monoclinic hafnium(IV) oxide, technetium replacing hafnium, charge +2, spin 1/2, about C1 symmetry, nucleus: Tc with 7 O at 1.82 to 2.27 Å, part of the defect and with the most spin
functional: HSE
remark: not checked against measurements
quadrupole coupling constant C_Q of ⁹⁹Tc: 63.2 MHz
EFG asymmetry parameter η: 0.47

tetragonal GeO2, technetium atom occupying a germanium lattice site (TcGe), charge +2, spin 1/2, about D2h symmetry, nucleus: Tc with 6 O at 1.88 Å, part of the defect and with the most spin
functional: HSE
remark: not checked against measurements; the sign means little, as η is near 1
quadrupole coupling constant C_Q of ⁹⁹Tc: -37.9 MHz
EFG asymmetry parameter η: 0.92